Computed values

PBEsol run on bare monoclinic HfO2(-111), band of the symmetric N-C stretch of CH3 bonded to N (mixed with the Si-O stretch of O bonded to two Hf and Si; the higher in wavenumber of 2 such; one mode per cell) at the reacting site after the step SiMe2(NMe2)2 → SiMe2(NMe2)* + NMe2*, 1.3 nm² cell (remark: not checked against measurements; the product may have lower forms) finished: infrared intensity (per cell, field normal to the surface) = 63 km/mol
PBEsol run on H-saturated Si(100)-2×1 (two H per dimer, one on each Si), band of the skeletal bend at C bonded to two C and O (mixed with the rock of CH3 bonded to C; the 3rd highest in wavenumber of 4 such; 2 modes per cell) at the reacting site after the step Si-H* + Ir(acac)3 → Si-Ir(acac)2* + Hacac, cell area 1.2 nm² (remark: not checked against measurements; the product may have lower forms) finished: infrared intensity (per cell, field normal to the surface) = 0.4 km/mol
rev-vdW-DF2 run on (101)-oriented alpha-cristobalite SiO2 with 4.9 Q3 Si-OH surface sites per nm², band of the torsion of OH bonded to Hf (mixed with the bend of OH bonded to Hf and Si; one mode per cell) at the reacting site after the step O-HfCl2(OH)* + H2O → O-HfCl(OH)2* + HCl (earlier: HfCl4 binds at O-H and loses Cl as HCl, then H2O replaces the grafted group's Cl with OH, releasing HCl), cell area 1.6 nm² (remark: not checked against measurements; the product may have lower forms; less sure, as it couples to atoms that were held) finished: infrared intensity (per cell, field normal to the surface) = 53 km/mol
rev-vdW-DF2 run on amorphous InGaZnO4 surface with 6.9 OH groups per nm², band of the bend of OH bonded to two Zn (the lower in wavenumber of 2 such; one mode per cell) at the reacting site before the step O-H* + O-ZnEt* → (O)2Zn* + C2H6 (earlier: ZnEt2 binds at O-H and loses Et as C2H6), cell area 1.2 nm² (remark: not checked against measurements; one small patch, and a learned potential made the glass; less sure, as it couples to atoms that were held) finished: infrared intensity (per cell, field normal to the surface) = 4.2 km/mol
PBEsol run on hydroxylated α-Al2O3(0001) surface with 15.3 bridging OH groups per nm², band of the Al-O stretch of OH bonded to two Al and Hf (one mode per cell) at the reacting site after the step O-H* + HfI4 → O-HfI3* + HI, cell area 1.4 nm² (remark: not checked against measurements; the product may have lower forms; less sure, as it couples to atoms that were held; rough, from few k-points) finished: infrared intensity (per cell, summed over both in-plane directions) = 220 km/mol
rev-vdW-DF2 run on bare p(2x2) Ge(100) slab with buckled Ge–Ge dimers, band of the Ge-N stretch of N bonded to two C and Ge (the higher in wavenumber of 2 such; one mode per cell) at the reacting site after the step Hf(NEtMe)4 → Hf(NEtMe)3* + NEtMe*, cell area 1.3 nm² (remark: not checked against measurements; the product may have lower forms) finished: infrared intensity (per cell, field normal to the surface) = 2.1 km/mol
rev-vdW-DF2 run on NH2/NH-terminated β-Si3N4(0001) (6.0 NH2 nm⁻², 6.0 NH nm⁻²), band of the C-C stretch of CH3 bonded to C (mixed with the rock of CH3 bonded to C; bend of CH bonded to two C and Ru; one mode per cell) at the reacting site after the step N-H* + Ru(EtCp)(dmpd) → N-Ru(EtCp)* + Hdmpd (dmpd = 2,4-dimethylpentadienyl), cell area 1.5 nm² (remark: not checked against measurements; the product may have lower forms) finished: infrared intensity (per cell, field normal to the surface) = 0.4 km/mol
r2SCAN+rVV10 run on bare Mo(110), band of the skeletal bend at CH bonded to two C and two Mo (mixed with the bend of CH bonded to two C and two Mo; the higher in wavenumber of 2 such; one mode per cell) at the reacting site before the step C5H5* → C5H4* + H* (earlier: Cp is adsorbed alone), 1.1 nm² cell (remark: not checked against measurements) finished: infrared intensity (per cell, field normal to the surface) = 0.0 km/mol
PBEsol run on clean Ir(111) surface, band of the scissor of CH2 bonded to C and Ir (mixed with the antisymmetric deformation of CH3 bonded to C; one mode per cell) at the reacting site before the step Et* + H* → C2H6 (earlier: C2H6 dissociates at a bond to H), cell area 1.0 nm² (remark: not checked against measurements) finished: infrared intensity (per cell, field normal to the surface) = 2.0 km/mol